First-principles data

a-SiO$_2$ (4.1 OH/nm²), reaction O-H* + Ru(PhEt)(Et-chd) → O-Ru(Et-chd)(PhEt·H)* (Ru(PhEt)(Et-chd) = (1-ethyl-1,4-cyclohexadiene)(ethylbenzene)ruthenium), lateral cell area 1.45 nm², under 10 Pa of gas
functional: transition-state theory on ωB97M-V//r2SCAN+rVV10
remark: r2SCAN+rVV10 missed its lab check on sticking probabilities; a lower path may exist; an approximate top, which may be no true saddle; one patch of a glass that a learned potential made; the adsorbed and transition states count from slightly different forms of the surface; the slab has a lower form; with estimated vibrations
log10 of the rate constant from the adsorbed state in s⁻¹ at 250 °C: -1.2